[HSE12] monoclinic In₂TlKICl₃ (No. 6): calculated lowest direct bandgap = 3.033 eV
[GW (G0W0@HSE06)] trigonal Ti₂Sn₃SSe₉ (No. 156): calculated lowest direct bandgap = 1.105 eV
[GGA-PBEsol] Ga2Al2BAs5 (P1), P1 order with 63% unlike pairs (remark: doubtful: it relaxed to a cell whose proportions differ from the given one's by over 8%): electron band mass = 0.31 m_0
[PET-OMAD-S (machine-learned potential)] monoclinic Ta₂Hf₃N₅ (No. 12) (remark: without LO-TO splitting): highest Γ-point phonon frequency = 585 cm-1
[MS0] orthorhombic CoRu₃Hf₄ (No. 47): net spin moment = 0.16 μB per atom
[r²SCAN] hexagonal CuBaSi (No. 194): calculated electronic band gap = 0.00 eV
[PET-OMAD-S (machine-learned potential)] rhombohedral InLuSe₂ (No. 160): ΔHf = -1.12 eV/atom
[GGA-PBEsol] rhombohedral HgNa₄P₂ (No. 166), +1.5% axial strain in the [0001] direction: lowest Γ-point phonon frequency excluding acoustic modes (imaginary reported as negative) = 51.05 cm-1
[WC] cubic RhMn (No. 221) (remark: doubtful: it includes the strain energy of another functional's geometry): ΔHf = -0.07 eV/atom
[r²SCAN] trigonal ReAg₂F₆ (No. 164): net spin moment = 0.33 μB per atom
[LDA (VWN)] CuO2 (R-3m) (remark: doubtful: it includes the strain energy of another functional's geometry): ΔE (vs. Cmcm phase) = -0.95 meV atom⁻¹
[SevenNet-0 (machine-learned potential)] BaNiTe2O8 (R-3): bulk elastic modulus = 40 GPa